Simulation summary

r2SCAN+rVV10 run on PaIBr3 (C2/m) finished: mean Bader charge (Pa) = 2.25 e, mean Bader charge (I) = -0.50 e, mean Bader charge (Br) = -0.58 e